Simulation summary

r2SCAN (on a learned potential's structures, which DFT didn't relax again where its forces were small, with any size correction from that potential's own relaxations) run on TlPaO3 (space group Pm-3m) finished: interstitial Cu migration barrier along the lowest-energy path = 1.192 eV
r2SCAN (on a learned potential's structures, which DFT didn't relax again where its forces were small, with any size correction from that potential's own relaxations) run on HfSi2O6 (space group C2/c), ion: Cu, by: interstitial, directions: 1 finished: interstitial Cu migration barrier along the lowest-energy path = 0.44 eV
r2SCAN+U (on a learned potential's structures, which DFT didn't relax again where its forces were small, with any size correction from that potential's own relaxations) run on Ba2CoTeO6 (space group C2/m) finished: interstitial Cu migration barrier along the lowest-energy path = 0.82 eV
r2SCAN (on a learned potential's structures, which DFT didn't relax again where its forces were small, with any size correction from that potential's own relaxations) run on Mg2Ge3O8 (space group C2/m) finished: interstitial Cu migration barrier along the lowest-energy path = 0.105 eV
r2SCAN (on a learned potential's structures, which DFT didn't relax again where its forces were small, with any size correction from that potential's own relaxations) run on pyrochlore Lu2Ti2O7, ion: Cu, by: interstitial, directions: 1 finished: interstitial Cu migration barrier along the lowest-energy path = 0.768 eV
r2SCAN (on a learned potential's structures, which DFT didn't relax again where its forces were small, with any size correction from that potential's own relaxations) run on BaCaNb4N8 (space group P-31m) finished: interstitial Cu migration barrier along the lowest-energy path = 0.742 eV
r2SCAN (on a learned potential's structures, which DFT didn't relax again where its forces were small, with any size correction from that potential's own relaxations) run on K2NiF4-type Ba2SnO4 (remark: here with no correction for the supercell's size) finished: interstitial Cu migration barrier along the lowest-energy path = 0.609 eV
r2SCAN (on a learned potential's structures, which DFT didn't relax again where its forces were small, with any size correction from that potential's own relaxations) run on La2Ti2O7 (space group Cmc2_1) finished: interstitial Cu migration barrier along the lowest-energy path = 0.464 eV
r2SCAN (on a learned potential's structures, which DFT didn't relax again where its forces were small, with any size correction from that potential's own relaxations) run on HfZr2N4 (space group Cmcm) (remark: here with no correction for the supercell's size) finished: interstitial Cu migration barrier along the lowest-energy path = 2.052 eV
r2SCAN (on a learned potential's structures, which DFT didn't relax again where its forces were small, with any size correction from that potential's own relaxations) run on zircon-type SmAsO4 finished: interstitial Cu migration barrier along the lowest-energy path = 0.032 eV
r2SCAN (on a learned potential's structures, which DFT didn't relax again where its forces were small, with any size correction from that potential's own relaxations) run on CaSc2O4 (space group Pnma) finished: interstitial Cu migration barrier along the lowest-energy path = 0.128 eV